According to TM, Ni_Co (12-fold site) in chromium cobalt arsenide (CrCo5As) (P4/mmm, tetragonal) (substituted fraction x = 1/20) (remark: doubtful) has a density of states within about 0.4 eV of the Fermi level of 0.961 states/eV per atom, a spin polarisation near the Fermi level of -48.30 %, a net spin moment of the cell of 6.011 μB and a largest spin moment on one atom of 1.225 μB. According to DFT (LDA), scandium sulfide (ScS3) (P2_1/m, monoclinic) (remark: doubtful) has a density of states within about 0.4 eV of the Fermi level of 0.197 states/eV per atom. At the HSEsol level, the (100) surface of Ni6SnTeSe (I4mm) (7.4 Å film) shows a work function of 4.68 eV. At the DD-PBE0 level, Nb substituting for Re in SrReF6 (R-3) (1 in 4) shows a theoretical gap between filled and empty levels of 5.625 eV, a net spin moment of the cell of 10 μB and a largest spin moment on one atom of 2.880 μB. According to DFT-PBEsol, Sb_Au in Nb-Au compound NbAu2 (P6/mmm, hexagonal) (substituted fraction x = 1/18) has a density of states within about 0.4 eV of the Fermi level of 0.620 states/eV per atom. According to DFT-PBEsol, Au_Ir in Ir-Ag-Cu-Al compound IrAg2CuAl4 (P3m1, trigonal) (substituted fraction x = 1/4) has a substitution energy of 0.73 eV. At the r2SCAN0 level, Va_Y^{0} in yttrium scandium indium nitride (YScIn2N4) (I4/mmm, tetragonal) (32-atom host supercell) shows a net spin moment of the cell of 1 μB and a largest spin moment on one atom of 0.420 μB. According to mBEEF, Cd_Cu (site 2 of 2) in potassium copper niobium selenide (KCu2NbSe4) (Pm, monoclinic) (substituted fraction x = 1/8) (remark: doubtful: it includes the strain energy of another functional's geometry) has a substitution energy of 1.06 eV. At the WC level, a neutral Cu vacancy (site 3 of 3) in Pd3Cu5 (Cmmm) (32-atom cell) shows a density of states within about 0.4 eV of the Fermi level of 0.551 states/eV per atom. At the DFT-r2SCAN level, a (010) slab of Cd4HgS3Se2 (R3m, rhombohedral) (8.4 Å thick layer) shows a mean distance to the nearest neighbour of 2.525 Å, a distance between the film's outermost nuclei of 7.025 Å and a shortest distance between two atoms of 2.470 Å. At the vdW-DF-cx level, a (010) slab of La-Pd-Sn compound La3Pd2Sn4 (C2/m, monoclinic) (7.0 Å thick layer) (remark: doubtful: it includes the strain energy of another functional's geometry) shows a surface energy of 1.25 J/m². According to optB88-vdW, As_Ge (site 5 of 6) in CGe6 (C2/m, monoclinic) (substituted fraction x = 1/24) has a density of states within about 0.4 eV of the Fermi level of 0.110 states/eV per atom. At the PET-OMAD-S (machine-learned potential) level, the (110) surface of MgHfZrPd (P4mm) (9.2 Å film) shows a surface energy of 1.51 J/m². At the DFT-HSE06 level, W substituting for Ir in Cr3Ir (Pm-3n) (1 in 8) shows a density of states within about 0.4 eV of the Fermi level of 0.869 states/eV per atom. According to PET-OMAD-S (machine-learned potential), RhIn2 (P-62m) has a lowest optical phonon at the zone centre (negative if imaginary) of 77.03 cm⁻¹. At the DFT-HSE06 level, Ni_Pt (12-fold site) in calcium platinum bismuth phosphide (CaPt7Bi2P2) (I4/mmm, tetragonal) (substituted fraction x = 1/14) shows a density of states within about 0.4 eV of the Fermi level of 0.292 states/eV per atom. At the DFT-r2SCAN level, a (10-10) film of Ta-W compound TaW6 (thickness ≈ 10 Å, indexed as {541} in the underlying cubic cell) shows a density of states within about 0.2 eV of the Fermi level of 0.637 states/eV per atom. At the HSE12s level, the Au-Cu compound Au5Cu (Cmmm, orthorhombic) shows a theoretical band gap of 0.00 eV. According to DFT-PBEsol, Ta_W (next to 6 Mo and 2 W) in W-Mo compound W2Mo (C2/m, monoclinic) (substituted fraction x = 1/16) has a substitution energy of -0.54 eV. At the DFT-HSE06 level, In_Au^{0} (3-fold site) in Ca-Au-Zn-In compound Ca3Au4Zn2In2 (P-3m1, trigonal) (33-atom supercell, referenced to the pure elements) (remark: doubtful: it includes the strain energy of another functional's geometry) shows a defect formation energy of 0.79 eV. According to mBJ, Ga2S5Te (P1, triclinic) (remark: doubtful) has a hole mass (harmonic mean over directions) of 2.039 m_e. At the r2SCAN+rVV10 level, a (001) slab of lithium iron tin oxide (LiFeSn2O6) (C2/c, monoclinic) (11.0 Å thick layer) (remark: not the ground state) shows a net moment of 0.50 μB per atom. According to optPBE-vdW, the (110) surface of InNiBi (F-43m) (6.7 Å film) has a theoretical band gap of 0.00 eV. At the DFT-PBEsol level, Ni substituting for V (site 3 of 3) in VWN2 (P3m1) (1 in 12) shows a density of states within about 0.4 eV of the Fermi level of 0.458 states/eV per atom. At the DFT-HSE06 level, Sr_Nb in Cr3Si-type Nb3Pt (substituted fraction x = 1/24) shows a substitution energy of 3.40 eV. At the TASK level, zirconium nitride (Zr6N5) (C2/m, monoclinic) shows a density of states within about 0.4 eV of the Fermi level of 0.341 states/eV per atom. At the DFT-r2SCAN level, Va_Mg^{0} (next to 8 Mg) in D03 Mg3Y (32-atom host supercell) shows a mean outward shift of the defect site's first shell of neighbours of -0.139 Å and a largest shift of a host atom of 0.139 Å. According to DFT-PBEsol, GeSi2Ta3V3 (P-6, hexagonal) has an energy of formation of -0.53 eV per atom. According to MS1, Cd3Hg2S2Te3 (Cm) (remark: doubtful: it includes the strain energy of another functional's geometry) has an energy of formation of -0.36 eV per atom. According to DFT-PBEsol, Se_S^{0} (site 2 of 4) in a sheet of Hf5S8Se2 (30-atom host supercell) has an ionization potential of 5.93 eV. According to DFT-r2SCAN, the (100) surface of Ba3In2Ge2 (Immm) (11.2 Å film) has a work function of 3.15 eV. At the DFT-r2SCAN level, V3NiPt (Cmcm) shows a mean distance from Pt to its 12 nearest neighbours of 2.629 Å.